single Ni atom adsorbed on clean GaN(101̄0); HSE06//r²SCAN+rVV10 (remark: the same calculation in r2SCAN+rVV10 missed its lab check on barriers; functionals disagree on its spin); hopping diffusion barrier in the second easiest direction: 1.345 eV
one Rh atom adsorbed on bare NiSi(010) (Pnma, b < a and b < c); rev-vdW-DF2 (remark: the same calculation in r2SCAN+rVV10 missed its lab check on barriers; the thin slab distorts; the surface is metastable, as it has a lower form); hopping diffusion barrier in the second easiest direction: 2.778 eV